formula; space group; theory; result
Np₃CuK₄O₁₂; I4/mmm; DFT-r2SCAN; "sizes of spin moments (with spin-orbit coupling, Cu) 0.62 μB; net spin moment (with spin-orbit coupling) 1.92 μB per formula unit"
silver neptunyl(V) selenite; P1̄; r²SCAN+U; "sizes of spin moments (with spin-orbit coupling, Np) 1.51 μB; net spin moment (with spin-orbit coupling) 1.89 μB per formula unit"
In₂Au₈Cr; Immm; DFT-r2SCAN; sizes of spin moments (with spin-orbit coupling, Cr) 3.67 μB
Sn₃ZrSc₅; P6₃/mcm; DFT-r2SCAN; "sizes of spin moments (with spin-orbit coupling, Zr) 0.26 μB; net spin moment (with spin-orbit coupling) 4.14 μB per formula unit"
NpSeBr₉; P2₁/m; r²SCAN+rVV10; "sizes of spin moments (with spin-orbit coupling, Np) 2.15 μB; net spin moment (with spin-orbit coupling) 1.91 μB per formula unit"
MoPaAcO₆; Pc; DFT-r2SCAN; "sizes of spin moments (with spin-orbit coupling, Mo) 0.97 μB; net spin moment (with spin-orbit coupling) 1.99 μB per formula unit"
Al₄IrRh₂Ni; R3̄m; DFT-r2SCAN; "sizes of spin moments (with spin-orbit coupling, Ni) 0.51 μB; sizes of spin moments (with spin-orbit coupling, Rh) 0.23 μB; net spin moment (with spin-orbit coupling) 1.09 μB per formula unit"
Pt₂Pd₃Mn₃; Cmmm; DFT-r2SCAN; "sizes of spin moments (with spin-orbit coupling, Mn) 4.08 μB; net spin moment (with spin-orbit coupling) 4.26 μB per formula unit"
Nb4VW3; Pmmn; DFT-r2SCAN; sizes of spin moments (with spin-orbit coupling, V) 0.62 μB
MnPbTlCl₅; C2/c; r²SCAN+U+rVV10; sizes of spin moments (with spin-orbit coupling, Mn) 4.34 μB
BaUO3; Imma; r²SCAN+U; sizes of spin moments (with spin-orbit coupling, U) 1.57 μB
PtLa₂KO₅; P4/mbm; DFT-r2SCAN; sizes of spin moments (with spin-orbit coupling, Pt) 0.20 μB
EuAu2(SO4)4; C2/m; DFT-r2SCAN; "sizes of spin moments (with spin-orbit coupling, Eu) 6.33 μB; sizes of spin moments (with spin-orbit coupling, Au) 0.01 μB; net spin moment (with spin-orbit coupling) 6.42 μB per formula unit"
Ta₃IrK₂O₁₂; R3̄m; DFT-r2SCAN; "sizes of spin moments (with spin-orbit coupling, Ir) 0.67 μB; net spin moment (with spin-orbit coupling) 1.89 μB per formula unit"
Np₂CrRb₂S₆; C2/m; r²SCAN+rVV10; "sizes of spin moments (with spin-orbit coupling, Cr) 2.92 μB; sizes of spin moments (with spin-orbit coupling, Np) 3.13 μB; net spin moment (with spin-orbit coupling) 9.73 μB per formula unit"
RbAg2IrBr8; P-1; r²SCAN+rVV10; "sizes of spin moments (with spin-orbit coupling, Ir) 0.10 μB; net spin moment (with spin-orbit coupling) 0.03 μB per formula unit"